DFT results

We ran transition-state theory on optB88-vdW//r²SCAN+rVV10 (no better than guessing on published processes) on the initial uptake of tetrakis(dimethylamido)zirconium after the inhibitor (dimethylamino)trimethylsilane (100 Pa; a layer with a one-molecule gap in each cell wherever it stays) on clean W(110) vs. amorphous SiO2 with 4.1 OH/nm² (gas-phase precursor at a pressure of 10 Pa) (remark: r2SCAN+rVV10 missed its lab check on sticking probabilities; first steps on ideal surfaces, not a film's selectivity; one patch of a glass that a learned potential made; the slab has a lower form; this approach missed its lab check on selectivity; uptake on SiO2 is rough) and found that its log10 of the W(110)/SiO2 uptake rate ratio at 150 °C is 1.4 and its log10 of the W(110)/SiO2 uptake rate ratio at 250 °C is 2.9.